r2SCAN0 predicts that Zn2AlGaP2O2 in Pc, no. 7 (remark: doubtful: it includes the strain energy of another functional's geometry) has a mixing energy relative to ZnGaPO and ZnAlPO in the Pca21 structure of 0.367 meV per atom.